GGA-PBE gives Al₂CTe [R3m, rhombohedral] (remark: without LO-TO splitting) a highest Γ-point phonon frequency of 674 cm⁻¹.

GGA-PBE gives Mg₂HgZnTe₄ [R3m, rhombohedral] (remark: without LO-TO splitting) a highest Γ-point phonon frequency of 268 cm⁻¹.

PET-OMat-S (machine-learned potential) predicts that HfW₂CrN₂ [P4mm, tetragonal] (remark: without LO-TO splitting) has a highest Γ-point phonon frequency of 635 cm⁻¹.

MACE-MPA-0+D3(BJ) (machine-learned potential) gives AgCu₃O₂ [Cmce, orthorhombic] (remark: without LO-TO splitting) a highest Γ-point phonon frequency of 618 cm⁻¹.

PET-MAD-S 1.6 (machine-learned potential) predicts that Hf3Sb [P63/mmc] (remark: without LO-TO splitting) has a highest Γ-point phonon frequency of 164 cm⁻¹.

PET-OMat-S (machine-learned potential) predicts that In₂GaAl₂Sb₅ [R3m, rhombohedral] (remark: without LO-TO splitting) has a highest Γ-point phonon frequency of 307 cm⁻¹.

PET-MAD-S 1.6+D3(BJ) (machine-learned potential) gives ordered InSe₀.₇₅S₀.₂₅ [Pmn2₁, orthorhombic] (remark: without LO-TO splitting) a highest Γ-point phonon frequency of 283 cm⁻¹.

MEAM (force field) predicts that CoPt [Pmma] (remark: without LO-TO splitting) has a highest Γ-point phonon frequency of 220 cm⁻¹.

MACE-MPA-0 (machine-learned potential) gives TaNbFe4Al2 [R-3m] (remark: without LO-TO splitting) a highest Γ-point phonon frequency of 326 cm⁻¹.

PET-OMat-S (machine-learned potential) gives BaFe₂PAs [I4mm, tetragonal] (remark: without LO-TO splitting) a highest Γ-point phonon frequency of 398 cm⁻¹.

PET-OMat-S (machine-learned potential) gives Fe₂PtNi [Pmmm, orthorhombic] (remark: without LO-TO splitting) a highest Γ-point phonon frequency of 242 cm⁻¹.

GGA-PBE predicts that ordered Hf₀.₅Zr₀.₅N [P4/mmm, tetragonal] (remark: without LO-TO splitting) has a highest Γ-point phonon frequency of 500 cm⁻¹.

PET-OMat-S (machine-learned potential) gives TaWMo₂Si₈ [Cmm2, orthorhombic] (remark: without LO-TO splitting) a highest Γ-point phonon frequency of 408 cm⁻¹.

As measured, C (P63/mmc) has a highest zone-centre phonon of 1588 cm⁻¹ (hexagonal graphite, 298 K, E1u mode, infrared-active, infrared reflectance). rev-vdW-DF2 gives 2H graphite (C) (remark: without LO-TO splitting) a highest Γ-point phonon frequency of 1566 cm⁻¹.

PET-OMAD-S (machine-learned potential) gives AlIn₅As₆ [Cm, monoclinic] (remark: without LO-TO splitting) a highest Γ-point phonon frequency of 322 cm⁻¹.

GGA-PBEsol gives ordered Pt₂Ge₀.₅Si₀.₅ [C2/m, monoclinic] (remark: without LO-TO splitting) a highest Γ-point phonon frequency of 365 cm⁻¹.

PBE+D3(BJ) predicts that HfZrSe₂Te₂ [P2/m, monoclinic] (remark: without LO-TO splitting) has a highest Γ-point phonon frequency of 230 cm⁻¹.

PET-OMAD-S (machine-learned potential) predicts that PdPBr [P2₁2₁2₁, orthorhombic] (remark: without LO-TO splitting) has a highest Γ-point phonon frequency of 372 cm⁻¹.

SevenNet-l3i5 (machine-learned potential) predicts that VNbO4 [P-421m] (remark: without LO-TO splitting) has a highest Γ-point phonon frequency of 778 cm⁻¹.

GGA-PBEsol predicts that PbSn₃O₈ [Cmmm, orthorhombic] (remark: without LO-TO splitting) has a highest Γ-point phonon frequency of 711 cm⁻¹.

MACE-MPA-0 (machine-learned potential) predicts that InBP₂ [P3m1, trigonal] (remark: without LO-TO splitting) has a highest Γ-point phonon frequency of 584 cm⁻¹.

SevenNet-l3i5 (machine-learned potential) gives ZnSnO₃ [C2/m, monoclinic] (remark: without LO-TO splitting) a highest Γ-point phonon frequency of 648 cm⁻¹.

GGA-PBE gives PbCdTe₂ [R3̄m, rhombohedral] (remark: without LO-TO splitting) a highest Γ-point phonon frequency of 106 cm⁻¹.

PET-MAD-S 1.6 (machine-learned potential) predicts that SnSi₃CGe₃ [Cm, monoclinic] (remark: without LO-TO splitting) has a highest Γ-point phonon frequency of 733 cm⁻¹.

PET-MAD-S 1.6+D3(BJ) (machine-learned potential) gives TiSiC₂ [R3m, rhombohedral] (remark: without LO-TO splitting) a highest Γ-point phonon frequency of 799 cm⁻¹.

GGA-PBEsol gives W6Mo [C2/m] (remark: without LO-TO splitting) a highest Γ-point phonon frequency of 241 cm⁻¹.

PBEsol+D3 gives ordered Mg₀.₅Zn₀.₅Se [R3m, rhombohedral] (remark: without LO-TO splitting) a highest Γ-point phonon frequency of 314 cm⁻¹.

PET-OMAD-S (machine-learned potential) predicts that ZrTiNbN₃ [Imm2, orthorhombic] (remark: without LO-TO splitting) has a highest Γ-point phonon frequency of 584 cm⁻¹.

r²SCAN predicts that Li₂ScInO₄ [I4̄m2, tetragonal] (remark: without LO-TO splitting) has a highest Γ-point phonon frequency of 589 cm⁻¹.

PET-OMat-S (machine-learned potential) gives TiTaGe₂ [Amm2, orthorhombic] (remark: doubtful; without LO-TO splitting) a highest Γ-point phonon frequency of 309 cm⁻¹.

MACE-MPA-0 (machine-learned potential) predicts that La₂CdSi [Amm2, orthorhombic] (remark: without LO-TO splitting) has a highest Γ-point phonon frequency of 196 cm⁻¹.

MEAM (force field) predicts that Mn₂Fe₂Co [C2/m, monoclinic] (remark: without LO-TO splitting) has a highest Γ-point phonon frequency of 275 cm⁻¹.